TiCu₂Al in No. 99 was studied in r²SCAN, where its density of states within about 0.2 eV of the Fermi level equals 0.578 states/eV per atom and its mean Fermi velocity equals 3.940 10⁵ m/s. NaNiFeAs₂ in No. 119 was studied in PET-OMat-S (machine-learned potential), where its formation energy equals -0.31 eV per atom. KMgAs in No. 186 was studied in AM05, where its formation energy equals -0.48 eV per atom. InBN₂ in No. 156 was studied in rev-vdW-DF2, where its formation energy equals 0.49 eV per atom. Within MACE-MPA-0+D3(BJ) (machine-learned potential), ZnHfO₃ in No. 161 is found to have a lowest optical phonon at the zone centre (negative if imaginary) of 41.02 cm⁻¹. Within PBEsol+U, Mg4MnO5 in R-3m (+0.8% uniaxial strain along [0001]) is found to have a largest spin moment on one atom of 4.645 μB. CoF₃ in No. 167 was studied in GGA-PBE, where its spin polarisation near the Fermi level equals -58.42 %. Within AM05, CaHfNi₂C₂ in No. 115 (-3% biaxial strain in the (001) plane) is found to have a volume of 13.4 Å³ per atom.